DFT results

Crystal; Space group; Case; Method; Remark; ³⁵Cl HFC tensor principal component (smallest in magnitude) [MHz]; Chlorine-35 hyperfine interaction principal value of second-largest magnitude [MHz]; ³⁵Cl HFC tensor principal component (largest in magnitude) [MHz]
monoclinic ZrO2; P21/c; Cl on O's site next to a vacancy of O, charge 0, spin 1/2, on the O site with 3 Zr at a mean 2.09 Å and the O site with 3 Zr at a mean 2.09 Å, about C1 symmetry, nucleus: Cl with 4 Zr at 2.42 to 3.11 Å and 2 O at 2.69 to 2.71 Å, part of the defect, 2.42 Å from the atom with the most spin; HSE06 hybrid DFT; "the isotropic part lacks core polarization; in a test radical the isotropic part was over 25% off the all-electron value"; 1.06; -3.14; -4.37